## damiaoite (PtIn2)
DFT-r2SCAN results
Pt RMS displacement per axis at 298 K: 0.090 angstrom
In RMS displacement per axis at 298 K: 0.091 angstrom